First-principles data

According to r²SCAN, a substitutional B impurity at the Si site in orthorhombic magnesium silicon nitride (1/8 substitution) has a total spin magnetic moment of the cell of 1 μB and a maximum site-projected spin moment of 0.262 μB. At the PBEsol level, a substitutional Ta impurity at the vanadium site in a sheet of HfZrVS6 (1/4 substitution) shows a total spin magnetic moment of the cell of 4 μB and a maximum site-projected spin moment of 1.104 μB. At the HLE17 level, a substitutional Ba impurity at the K site in tetragonal K2NaMnCl6 (I4/m) (1/6 substitution) shows a total spin magnetic moment of the cell of 13 μB and a maximum site-projected spin moment of 4.351 μB. At the r²SCAN level, a neutral Ti vacancy (14-fold site) in Ti3CrRu4 (P4/mmm) (32-atom cell) (remark: doubtful) shows a total spin magnetic moment of the cell of 7.183 μB. According to LDA, Cd substituting for Ga in rhombohedral LaGaO3 (R-3c) (1 in 6) has a total spin magnetic moment of the cell of 0.999 μB and a maximum site-projected spin moment of 0.124 μB. According to MS-B86bl, a substitutional Ni impurity at the Ge site in phenacite-type germanium nitride (doped with 4.17% nickel) has a total spin magnetic moment of the cell of 4 μB and a maximum site-projected spin moment of 1.834 μB. At the r²SCAN level, a substitutional Cu impurity at the Nb site in monoclinic GdNbO4 (gadolinium niobate) (C2/c) (doped with 12.5% copper) shows a total spin magnetic moment of the cell of 56 μB and a maximum site-projected spin moment of 6.933 μB. According to LDA, a neutral Zr vacancy defect (site 2 of 2) in monoclinic Zn3Al2Zr3N8 (Cm) (supercell size: 32 atoms) has a total spin magnetic moment of the cell of 3.956 μB and a maximum site-projected spin moment of 1.064 μB. According to PBEsol, a neutral O vacancy defect (site 2 of 3) in triclinic La2ScFeO6 (P-1) (supercell size: 30 atoms) (remark: not the ground state) has a total spin magnetic moment of the cell of 13 μB and a maximum site-projected spin moment of 3.692 μB. At the PBEsol level, a substitutional Cr impurity at the W site in trigonal TaWMo3N5 (P3m1) (1/4 substitution) (remark: doubtful) shows a total spin magnetic moment of the cell of 1.173 μB. At the r²SCAN level, Ag substituting for Ni in Ni2SiO4 (Fd-3m) (1 in 8) (remark: doubtful: the moment doesn't fit the electron count, so bands are partly filled on this k-mesh) shows a total spin magnetic moment of the cell of 14.88 μB and a maximum site-projected spin moment of 1.688 μB. According to PBEsol, a substitutional P impurity at the O site (next to 2 Ti) in Ruddlesden-Popper strontium orthotitanate (I4/mmm) (1/20 substitution) has a total spin magnetic moment of the cell of 1 μB and a maximum site-projected spin moment of 0.278 μB. According to r2SCAN+D3(BJ)-ATM, As substituting for S in HgZnC4N4S4 (P1) (1 in 8) (remark: doubtful: it relaxed to a cell whose proportions differ from the given one's by over 8%) has a total spin magnetic moment of the cell of 1 μB and a maximum site-projected spin moment of 0.226 μB. According to r²SCAN, a neutral B vacancy defect in rhombohedral HgB2SnO6 (R-3) (supercell size: 40 atoms) has a total spin magnetic moment of the cell of 3 μB and a maximum site-projected spin moment of 0.836 μB. At the PBEsol level, Mo substituting for Ag in AgAlTe2 (I-42d) (1 in 8) shows a total spin magnetic moment of the cell of 5 μB and a maximum site-projected spin moment of 3.175 μB. At the r2SCAN+D3(BJ) level, a substitutional Au impurity at the Zn site in tetragonal CdZnSi2As4 (I-4) (1/8 substitution) (remark: doubtful: the moment doesn't fit the electron count, so bands are partly filled on this k-mesh) shows a total spin magnetic moment of the cell of 0.750 μB and a maximum site-projected spin moment of 0.112 μB. At the PBEsol level, a substitutional Pb impurity at the Na site in trigonal KNaOsCl6 (P312) (1/6 substitution) shows a total spin magnetic moment of the cell of 11 μB and a maximum site-projected spin moment of 1.183 μB. At the rVV10 level, a substitutional Cl impurity at the S site in orthorhombic WMoSSe3 (Pmm2) (1/8 substitution) shows a total spin magnetic moment of the cell of 1 μB and a maximum site-projected spin moment of 0.372 μB. At the rVV10 level, a neutral Te-on-W antisite defect (site 2 of 2) in trigonal W2CrSe4Te2 (P3m1) (supercell size: 36 atoms) (remark: doubtful: the cell isn't fully relaxed) shows a total spin magnetic moment of the cell of 0.500 μB and a maximum site-projected spin moment of 1.261 μB. According to PBEsol, Mg2Zn5FeSe4Te4 (P3m1) (middle pair) has a total spin magnetic moment of the cell of 8 μB and a maximum site-projected spin moment of 3.244 μB. At the PBEsol level, Ni substituting for Ga in wurtzite GaAs (P63mc) (1 in 18) (remark: doubtful) shows a total spin magnetic moment of the cell of 0.250 μB and a maximum site-projected spin moment of 0.098 μB. According to optB86b-vdW+U, a neutral Cr vacancy defect in monoclinic HCrO2 (Cc) (supercell size: 32 atoms) (remark: doubtful: the moment doesn't fit the electron count, so bands are partly filled on this k-mesh) has a total spin magnetic moment of the cell of 1.836 μB and a maximum site-projected spin moment of 2.892 μB. According to PBEsol+U, a substitutional Hg impurity at the Li site in LiNbO3-type LiUO3 (1/8 substitution) has a total spin magnetic moment of the cell of 8.998 μB and a maximum site-projected spin moment of 0.879 μB. According to r²SCAN, a substitutional Zr impurity at the Ti site in trigonal Ti2MnF9 (P-3m1) (doped with 25% zirconium) has a total spin magnetic moment of the cell of 12 μB and a maximum site-projected spin moment of 4.393 μB. According to r2SCAN-L, a neutral Sc vacancy (site 1 of 2) in ScAlN2 (P2/m) (24-atom cell) (remark: doubtful: the moment doesn't fit the electron count, so bands are partly filled on this k-mesh) has a total spin magnetic moment of the cell of 2.37 μB and a maximum site-projected spin moment of 0.296 μB. According to r2SCAN+D3(BJ)-ATM, a substitutional Bi impurity at the Te site in orthorhombic Rb2Cu2HfTe4 (C222) (1/16 substitution) has a total spin magnetic moment of the cell of 1 μB and a maximum site-projected spin moment of 0.241 μB. At the r2SCAN+rVV10 level, a substitutional C impurity at the O site (4-fold site) in orthorhombic Ca2Ga2O5 (Ima2) (1/20 substitution) shows a total spin magnetic moment of the cell of 2 μB and a maximum site-projected spin moment of 1.099 μB. At the TASK level, a neutral Cd-on-In antisite (6-fold site) in Cd3In2GeO8 (Cm) (28-atom cell) shows a total spin magnetic moment of the cell of 1 μB and a maximum site-projected spin moment of 0.161 μB. At the PBEsol level, a neutral Sb-on-Br antisite defect in cubic Sr3SbBr3 (Pm-3m) (supercell size: 28 atoms) (remark: doubtful: the moment doesn't fit the electron count, so bands are partly filled on this k-mesh) shows a total spin magnetic moment of the cell of 1.832 μB and a maximum site-projected spin moment of 0.685 μB. According to vdW-DF-cx, Cl substituting for Te in LiLuSTe (P3m1) (1 in 9) (remark: doubtful) has a total spin magnetic moment of the cell of 0.011 μB and a maximum site-projected spin moment of 0.001 μB. At the PBEsol level, a substitutional S impurity at the O site (site 5 of 7) in triclinic BaV2P4O14 (P-1) (1/28 substitution) shows a total spin magnetic moment of the cell of 8 μB and a maximum site-projected spin moment of 1.659 μB. According to DD-r2SCANH, Au substituting for Mg (5-fold site) in Mg3BN3 (P4/mmm) (1 in 24) (remark: doubtful) has a total spin magnetic moment of the cell of 1 μB.